Calculated properties

According to DFT-r2SCAN, the (1 1 1) surface of CFe2Mo3 in No. 213 has a surface energy per unit area of 2.73 J/m2.